At the r2SCAN+rVV10 level, a neutral Ta-site vacancy in TaFeBa2O6 (Fm-3m) (40-atom supercell) (remark: not the ground state) shows a cell spin magnetic moment of 15 μ_B and a highest spin magnetic moment among all atomic sites of 3.795 μ_B.